Simulation summary

Q: What does DFT (PBE) give for orthorhombic TaY3O7 in Cmcm, No. 63 (+1% (001) biaxial strain)?
A: The longest center-to-vertex distance in the Y coordination polyhedron is 2.661 Å and the ε⊥ (normal to the (001) plane) is -0.672 %.

Q: What does DFT (PBEsol) give for M'-TaYO4 (-3.6% (001) biaxial strain)?
A: The longest center-to-vertex distance in the Y coordination polyhedron is 2.357 Å and the ε⊥ (normal to the (001) plane) is 2.613 %.

Task: estimate the DFT (PBEsol) result for monoclinic ordered YTa0.5Nb0.5O4 in C2, No. 5 (+1.2% (010) biaxial strain).
Answer: longest center-to-vertex distance in the Y coordination polyhedron 2.432 Å and ε⊥ (normal to the (010) plane) -0.888 %

Task: estimate the DFT (PBEsol) result for monoclinic In3Sc2YN6 in C2/m, No. 12 (+1% (010) biaxial strain).
Answer: longest center-to-vertex distance in the Y coordination polyhedron 2.409 Å and ε⊥ (normal to the (010) plane) -0.531 %

Task: estimate the DFT (PBE) result for orthorhombic ordered YRe2Si0.5Ge0.5C in Amm2, No. 38.
Answer: longest center-to-vertex distance in the Y coordination polyhedron 3.415 Å

Task: estimate the r2SCAN meta-GGA result for orthorhombic BiY3O4Se2 in Amm2, No. 38 (+0.5% (010) biaxial strain).
Answer: longest center-to-vertex distance in the Y coordination polyhedron 2.254 Å and ε⊥ (normal to the (010) plane) -0.272 %

Q: What does DFT (PBE) give for monoclinic LuYLa2O6 in Pm, No. 6 (uniaxially strained by -3.6% along [010])?
A: The longest center-to-vertex distance in the Y coordination polyhedron is 2.867 Å and the mean lateral strain ε_lat is 1.752 %.

Q: What does DFT (PBEsol) give for fergusonite NbYO4 in C2/c, No. 15 (uniaxially strained by +1.5% along [001])?
A: The longest center-to-vertex distance in the Y coordination polyhedron is 2.384 Å and the mean lateral strain ε_lat is -0.433 %.

Task: estimate the r2SCAN meta-GGA result for LaYSc2O6 in Cm (+2.25% uniaxial strain along [100]).
Answer: longest center-to-vertex distance in the Y coordination polyhedron 2.456 Å and mean lateral strain ε_lat -0.414 %

Task: estimate the DFT (PBE) result for CaYAl8 in Cmmm (+2.4% uniaxial strain along [010]).
Answer: longest center-to-vertex distance in the Y coordination polyhedron 3.601 Å and mean lateral strain ε_lat -1.010 %

Task: estimate the r2SCAN meta-GGA result for Y2NBr3 in Ibam (at 1.5 GPa).
Answer: longest center-to-vertex distance in the Y coordination polyhedron 2.247 Å and ΔV/V -2.564 %

Q: What does DFT (PBEsol) give for orthorhombic HfYC4 in Pmmm, No. 47 (-1% (001) biaxial strain)?
A: The longest center-to-vertex distance in the Y coordination polyhedron is 2.910 Å and the ε⊥ (normal to the (001) plane) is 0.298 %.

Q: What does r2SCAN meta-GGA give for Y6ScInN8 in C2/m (+1.5% uniaxial strain along [100])?
A: The longest center-to-vertex distance in the Y coordination polyhedron is 2.458 Å and the mean lateral strain ε_lat is -0.283 %.

Q: What does r2SCAN meta-GGA give for Y2AlBN4 in Cm (at 2.5 GPa)?
A: The longest center-to-vertex distance in the Y coordination polyhedron is 2.811 Å and the ΔV/V is -2.523 %.

Task: estimate the DFT (PBE) result for YHf2Ta in Pmm2 (-2.4% biaxial strain in the (001) plane).
Answer: longest center-to-vertex distance in the Y coordination polyhedron 3.357 Å and ε⊥ (normal to the (001) plane) 2.421 %

Q: What does DFT (PBE) give for orthorhombic CuFeY in Imma, No. 74?
A: The longest center-to-vertex distance in the Y coordination polyhedron is 3.196 Å.

Q: What does DFT (PBEsol) give for YAP (AlYO3)?
A: The longest center-to-vertex distance in the Y coordination polyhedron is 2.579 Å.